Calculated properties

compound & space group & system & functional & result \\
\hline
Cs2In2As2O & C2/m & (110) surface, 12.1 Å film & MS-PBEl & ionization potential 3.22 eV \\
magnesium sesquicarbide (Mg2C3) & C2/m, #12 & Ge-for-C substitution (GeC) (5-fold site), on 1 of 24 sublattice sites & r²SCAN & substitutional energy 2.49 eV \\